DFT results

Formula & System & Theory & Remark & ε(+2/+1) − E_VBM, Al0.25Ga0.75N [eV] & Ec − E(+2/+1), Al0.25Ga0.75N [eV] & +2/+1 CTL referenced to the VBM of amorphous SiO2 [eV] & Depth of the (+2/+1) defect level below the conduction band edge of amorphous SiO2 [eV] & ε(+1/-1) − E_VBM, Al0.25Ga0.75N [eV] & Ec − E(+1/-1), Al0.25Ga0.75N [eV] \\
\hline
N on O's site near the interface of SiO2 on the polar faces of Al0.25Ga0.75N & 1.2 Å into the amorphous SiO2 from interface 2, the N face, (000-1), of Al0.25Ga0.75N against SiO2, at a site bonded to 2 Si & HSE06 & one site in one model; includes a wider rearrangement of the stack; not converged with the cell's size; this method missed its lab check & 0.58 & 3.14 & 1.44 & 6.04 & 2.39 & 1.33 \\